Formula  System  Theory  Remark  Result
Ag at the Σ5 (310)[001] symmetric tilt grain boundary in fcc Cu  one solute atom per 0.81 nm²  DFT-PBEsol  only its sign in r2SCAN was checked against measurements  Rice-Wang change in the work of separation per solute atom (negative if embrittling) (solute at its most stable site on either fracture surface) -0.01 eV
bare Ru(0001)  reaction TiCl4 → TiCl3* + Cl* at a full inhibitor layer of aniline (bound by aniline → C6H6N* + ½ H2; 1.9 per nm²), 1.57 nm² cell, gas at 10 Pa  transition-state theory on optB88-vdW//r2SCAN+rVV10  not checked against measurements; with estimated vibrations  Arrhenius activation energy of the reaction from the adsorbed state (250 °C) 0.10 eV; log10 of the rate constant of the reaction from the adsorbed state in s⁻¹ (250 °C) 12.1; log10 of the reverse rate constant in s⁻¹ (250 °C) 11.0; log10 of the forward rate per site in s⁻¹, ignoring the reverse reaction (250 °C) 4.2
amorphous HfO2 with 6.7 OH per nm²  reaction OH* + CF3COOH → O2CCF3* + H2O, 1.19 nm² cell, gas at 10 Pa  transition-state theory on ωB97M-V//r2SCAN+rVV10  r2SCAN+rVV10 missed its lab check on sticking probabilities; an upper limit; no saddle was found; one patch of a glass that a learned potential made; with estimated vibrations  log10 of the reaction probability per collision (250 °C) 0.0
(100) 180° DW in the tetragonal phase of BaTiO$_{3}$  at -3% biaxial strain across the polar axis  r2SCAN+rVV10  not checked against measurements  wall energy 33.1 mJ/m²; barrier for the whole wall to move one step 168.9 mJ/m²; field that removes the barrier for the whole wall to move at 0 K 9.0 MV/cm; change in polarization across the wall 107.1 μC/cm²; expansion across the wall 2 pm; largest Bloch-like polar displacement in the wall 0.000 Å
B-doped layered hexagonal AlN (8.33% of cation sites, layers held flat)  clamped to the wurtzite phase's (0001) plane at +3% biaxial strain, one quasi-random Al44B4N48 cell  r2SCAN+rVV10  the same calculation in HSE06 missed its lab check  theoretical band gap (counting any defect levels) 3.83 eV
molybdenum disilicide (320) surface  C11b structure, unreconstructed, vicinal to (110)  RPBE on rescaled PBEsol geometries  not checked against measurements  surface energy 2.15 J/m²
am-In$_{2}$O$_{3}$  In atom (neighbours O at 2.11, 2.13, 2.16 and 2.22 Å; H at 1.83 Å; nearest metal In at 3.19 Å; 1.83 Å from the defect) at interstitial H (charge -1; as H on metal; nearest metals In at 1.8 Å, In at 2.2 Å, In at 2.8 Å, In at 3.4 Å and In at 3.5 Å)  LAK ΔSCF on r2SCAN geometries  not checked against measurements; a learned potential made the glass; usually not the lowest form at this charge; without the cell's charged background, about 0.2 eV higher per unit of positive charge  core-level In 3d binding-energy shift (relative to its element's mean in the defect-free film) -0.07 eV
the gas-phase dissociative ionization e⁻ + AlMe3(PH3) → AlMe3⁺ + PH3 + 2 e⁻  -  ωB97M-V//ωB97X-D3(BJ)  not checked against measurements  thermochemical threshold energy at 0 K 9.26 eV
gaseous CF3CF2CH3  name: 1,1,1,2,2-pentafluoropropane  ωB97M-V//ωB97X-D3(BJ)  -  F 2p share of the orbital emptied by vertical ionization 54 %; C 2p share of the orbital emptied by vertical ionization 36 %; root-mean-square radius of the orbital emptied by vertical ionization 1.7 Å
gas-phase dissociative electron attachment e⁻ + AlH2Et → AlH2⁻ + C2H5  -  B2GP-PLYP-D3(BJ)//ωB97X-D3(BJ)  not checked against measurements  thermochemical threshold energy at 0 K 2.26 eV
gas-phase reaction AlCl2(OEt) → AlHCl2 + MeCHO  -  PBE0-D3(BJ)  not checked against measurements; the saddle lies below the separated products  activation enthalpy at 298 K (one step) 138.2 kJ/mol; activation entropy at 298 K and 1 bar (one step) -11 J/(mol K)
pristine TiN(100)  reaction Ru(tmm)(CO)3 → Ru(tmm)(CO)2* + CO* (Ru(tmm)(CO)3 = tricarbonyl(trimethylenemethane)ruthenium) at a full inhibitor layer of methanethiol (bound by MeSH → CH3S* + ½ H2; 6.2 per nm²), less one molecule per cell,, 1.78 nm² cell, gas at 10 Pa  transition-state theory on r2SCAN+rVV10  not checked against measurements; an unconfirmed saddle; other bonds change too; with estimated vibrations  log10 of the net rate per site in s⁻¹, ignoring competing reactions (150 °C) -27.5; log10 of the net rate per site in s⁻¹, ignoring competing reactions (250 °C) -22.7; log10 of the net rate per site in s⁻¹, ignoring competing reactions (350 °C) -19.8
SiO$_{2}$/Si$_{0.5}$Ge$_{0.5}$(001) strained to Si  O atom (bonded to 1 H at 0.96 Å and 1 Si at 1.61 Å with an angle of 121°; 5.3 Å into the amorphous SiO2 from the interface) in a stack  r2SCAN ΔSCF on HSE06 geometries  atoms' shifts narrowly missed their lab check; one small model of the interface; the alloy is an ordered stand-in  core-level O 1s binding-energy shift (relative to the mean line inside the amorphous SiO2) -0.18 eV
MoO$_{2}$Cl$_{2}$* + Zn* → MoO$_{2}$Cl* + ZnCl* on Mo(110)  -  harmonic transition-state theory on RPBE//rev-vdW-DF2  only an estimate, as no saddle converged  log10 of the forward rate constant in s⁻¹ (200 °C, per site at unit coverages) 7.8; log10 of the forward rate constant in s⁻¹ (300 °C, per site at unit coverages) 8.7; log10 of the forward rate constant in s⁻¹ (400 °C, per site at unit coverages) 9.3; log10 of the backward rate constant in s⁻¹ (300 °C, per site at unit coverages) 8.6
reaction Al(Me-amd)(CH3)* → Al(Me-amd)* + CH3* on Al-terminated θ-CuAl2(001) precovered with 8.2 N per nm²  1.46 nm² cell, Me-amd: N,N'-dimethylacetamidinate  RPBE//rev-vdW-DF2  this method puts whole depositions too far uphill; the surface itself rearranges; the search may have missed a lower arrangement of the layer; may include a further rebuilding of the surface  reaction energy (each species adsorbed separately) -0.10 eV
β-silicon nitride  Hg substitutional on Si (HgSi), net spin 1 μB at charge -1 and 0 μB at charge -2  DFT (r2SCAN)  from an extrapolated curve; such barriers missed their lab check, and real ones can be far lower  classical capture barrier from the configuration-coordinate curves (hole capture at charge -2) 0.31 eV